According to vdW-DF2, AsH3 adsorbed on the clean Ta(110) surface (coverage 0.81 per nm², reacted: split into As (on Ta) and 3 × H (on Ta), 3 As-H bonds opened) has a shortest adsorbate–surface As–Ta distance of 2.61 Å.